First-principles data

GAM run on LaCrS3 [Pnma], (001) surface, 19.4 Å film finished: ionization energy = 4.6 eV
BEEF-vdW run on Ca₂Ti₃O₈ (calcium titanium oxide) [C2/m], (110) slab, film thickness 15.7 Å finished: ionization energy = 6.3 eV
HSE06 run on Ca₂CoTeO₆ [P2₁/c], (010) slab, film thickness 5.6 Å finished: ionization energy = 5.9 eV
LDA run on potassium nitrite [P2₁/c], (010) slab, film thickness 9.5 Å finished: ionization energy = 5.2 eV
PBEsol run on CsRbAuCl (cesium rubidium gold chloride) [R3m], (112̄0) slab, film thickness 9.6 Å finished: ionization energy = 4.6 eV
PBEsol run on SrPb₄Se₅ (strontium lead selenide) [Immm], (010) slab, film thickness 12.2 Å finished: ionization energy = 4.4 eV
HSE06 run on SrAu₂SnS₄ (strontium gold tin sulfide) [I222], (100) slab, film thickness 16.2 Å finished: ionization energy = 6.2 eV
LDA run on Bi₃AsSe₃ [P2₁/m], (010) slab, film thickness 4.2 Å finished: ionization energy = 5.1 eV
r2SCAN run on Mn2GeO4 [Pbam], (010) surface, 9.3 Å film (remark: not the ground state) finished: ionization energy = 4.2 eV
HSE06+D3(BJ) run on AlPSe₃ [R3], two-dimensional crystal, 4-layer slab (remark: doubtful) finished: ionization energy = 3.6 eV
PBEsol run on distrontium cerate [Pbam], (100) slab, film thickness 15.2 Å finished: ionization energy = 5.0 eV
HISS run on yttrium fluoroselenide [P6₃/mmc], (112̄0) slab, film thickness 7.9 Å finished: ionization energy = 6.5 eV
LDA run on Cd₂SnGeAs₄ [I4̄2m], (100) slab, film thickness 5.9 Å finished: ionization energy = 5.2 eV
r2SCAN run on Pb₂TaRuO₆ (lead tantalum ruthenium oxide) [R3̄], (112̄0) slab, film thickness 8.5 Å finished: ionization energy = 4.9 eV
PBEsol run on Ag3AuS2 [Ibam], (010) surface, 6.3 Å film finished: ionization energy = 5.1 eV
HISS run on TeAsCl, neutral chlorine vacancy (VCl) in a sheet, calculated in a cell of 36 atoms (remark: doubtful) finished: ionization energy = 5.9 eV
r2SCAN run on Li₂PdI₆ (lithium palladium iodide), potassium on the lithium site (KLi) in a sheet, 1 out of 8 finished: ionization energy = 6.5 eV
HSE06 run on NaAuSe₂ (sodium gold selenide) [P2₁/c], (010) slab, film thickness 4.2 Å finished: ionization energy = 5.3 eV
HISS+SOC run on sodium tetraiodoaluminate [I4̄], (100) slab, film thickness 14.3 Å finished: ionization energy = 7.4 eV
HSE06 run on NaSnF2Br [P21/m], (010) surface, 4.0 Å film finished: ionization energy = 6.6 eV
HSE06 run on PbZrO3 [P21/c], (010) surface, 11.1 Å film finished: ionization energy = 5.6 eV
HSE12 run on ScBr3 [R-3], sheet, 3 layers finished: ionization energy = 8.3 eV
PBEsol run on ScIn₂GaN₄ (scandium indium gallium nitride) [Cm], (010) slab, film thickness 6.4 Å finished: ionization energy = 4.5 eV
rVV10 run on HgTeSe2 [C2/m], sheet, 2 layers finished: ionization energy = 5.0 eV
r2SCAN run on In₂Al₃Sb₅ (indium aluminum antimonide) [Imm2], (010) slab, film thickness 11.1 Å finished: ionization energy = 4.9 eV
rev-vdW-DF2 run on TeSe₂ [R3̄m], two-dimensional crystal, 5-layer slab finished: ionization energy = 5.6 eV
r2SCAN run on Na₃Ba₃PBi₂ [P6̄2m], (101̄0) slab, film thickness 14.5 Å finished: ionization energy = 2.9 eV
PBEsol run on Ag₂Ga₂SSe₃ [C2], (100) slab, film thickness 10.9 Å finished: ionization energy = 6.1 eV
r2SCAN+rVV10 run on SrNiTeO₆ [P312], (112̄0) slab, film thickness 5.0 Å finished: ionization energy = 6.9 eV
HSE12 run on In₂AlN₃ (indium aluminum nitride) [I4̄m2], (100) slab, film thickness 6.7 Å finished: ionization energy = 5.9 eV
LDA run on ZnSeF [C2], (100) slab, film thickness 17.0 Å finished: ionization energy = 5.9 eV
MS-PBEl run on Ga₄BP₄Sb, thin (112̄0)-oriented layer, film thickness ~8 Å, plane indexed on the ordered lattice finished: ionization energy = 4.8 eV